At the r²SCAN+rVV10 shifted to the HSE06 gap level, AgCl6Pb2Tl [R3, rhombohedral] shows a refractive index at long wavelengths of 2.02, an electronic permittivity of 4.09, a refractive index at 589 nm of 2.10, a birefringence at long wavelengths of 0.039, a birefringence at 589 nm of 0.044 and a Abbe number of 19.

According to r²SCAN, CoSn2Ta6 [P-62m, hexagonal] has an electrons per atom (filled shells, Sn 5p) of 3.0 and a band centre from the Fermi level (filled shells, Sn 5p) of -3.78 eV.